{"compound": "low-density non-crystalline InGaZnO4 (mass density 5.24 g/cm³)", "system": "O atom (bonded to 2 In and 1 Zn; 2.90 Å from the defect) at an O vacancy holding one H (charge +1; as H on metal; the missing O was bonded to 1 In, 2 Ga and 1 Zn; nearest metals Ga at 2.0 Å, Ga at 2.0 Å, Zn at 2.1 Å, In at 2.4 Å and Zn at 3.7 Å)", "method": "r2SCAN meta-GGA", "remark": "such values missed their lab check; a learned potential made the glass; the structure isn't a minimum in HSE06", "NQCC C_Q for ¹⁷O [MHz]": 3.94, "electric-field-gradient (EFG) asymmetry η": 0.56}